Co2PdNiGe4 (Pm), Cu(Co) center (6-fold site), doped with 25% copper by GGA-PBEsol → unit-cell parameter a 5.503 Å, b-axis lattice constant 3.354 Å, unit-cell edge length c 5.960 Å, mean distance between the dopant and its 6 nearest neighbours 2.443 Å, per-atom volume change ΔV/V_0 1.327 %
ordered Ga0.5Al0.5As (Pmn21) by GGA-PBE → V/N 23.8 Å^3/atom